Compound  Symmetry  System  measured  Theory  Remark  Result
C₂Ge₂PbSi₃  P3m1, trigonal  at p = 15 GPa  -  PBE  -  mean density of states in a window of roughly ±0.2 eV centred on EF 0.199 states/eV per atom
FeNi₃  R-3m, rhombohedral  -  FeNi3 (Cu3Au type, Pm-3m): ordered moment 2.97 μB (for Fe, ordered, neutron diffraction)  PBEsol  -  mean density of states in a window of roughly ±0.2 eV centred on EF 1.181 states/eV per atom; average Fermi velocity 2.781 10⁵ m/s; near-EF spin polarization -68.09 %; largest local magnetic moment (spin contribution) 2.480 μB
ordered Si₀.₅Ge₀.₅  P6₃/mmc, hexagonal  -  -  AM05  doubtful  mean density of states in a window of roughly ±0.2 eV centred on EF 0.336 states/eV per atom
AgLaSb₂  P4/nmm, tetragonal  -  -  LDA  -  mean density of states in a window of roughly ±0.2 eV centred on EF 0.265 states/eV per atom
WV2  Fd-3m  on the lattice of TaV2  -  PBE  -  mean density of states in a window of roughly ±0.2 eV centred on EF 0.574 states/eV per atom; Voigt–Reuss–Hill shear modulus 83.36 GPa; Young's modulus E in the Hill approximation 217.0 GPa; single-crystal elastic constant C11 300.3 GPa; single-crystal elastic constant C12 123.3 GPa; single-crystal elastic constant C44 80.12 GPa
TaN  P-62m  -3% biaxial strain in the (0001) plane  -  PBEsol  -  mean density of states in a window of roughly ±0.2 eV centred on EF 0.094 states/eV per atom; elastic strain energy 46.80 meV per atom; average in-plane normal stress (+ tensile, − compressive) -22.35 GPa
HfCr  P-6m2  -  -  LAK  -  mean density of states in a window of roughly ±0.2 eV centred on EF 0.917 states/eV per atom; average Fermi velocity 3.427 10⁵ m/s; near-EF spin polarization 26.50 %; largest local magnetic moment (spin contribution) 2.918 μB
CaSe₃  Pmm2, orthorhombic  -  -  PBE+D3(BJ)  doubtful  mean density of states in a window of roughly ±0.2 eV centred on EF 0.173 states/eV per atom